Computed values

According to PBEsol+DMFT, TiHfZr7 [#187] has a long-time d-shell moment in the paramagnet (maximum over sites) of 0.243 Bohr magnetons, a largest unscreened (instantaneous) d-shell local moment of 1.626 Bohr magnetons and a quasiparticle mass renormalisation of 1.063.
At the PBEsol+DMFT level, the (010) LiVTiSe4 surface [#8] (6.9 Å film) shows a long-time d-shell moment in the paramagnet (maximum over sites) of 2.289 Bohr magnetons and a largest unscreened (instantaneous) d-shell local moment of 2.657 Bohr magnetons.
According to PBEsol+DMFT, neutral interstitial hydrogen (H_i) in Co8Ni [#139] (27-atom cell) has a long-time d-shell moment in the paramagnet (maximum over sites) of 0.718 Bohr magnetons and a largest unscreened (instantaneous) d-shell local moment of 1.604 Bohr magnetons.
According to PBEsol+DMFT, In substituting for V in B2 VRu [Pm-3m] (6.25% In) has a long-time d-shell moment in the paramagnet (maximum over sites) of 0.442 Bohr magnetons and a largest unscreened (instantaneous) d-shell local moment of 1.889 Bohr magnetons.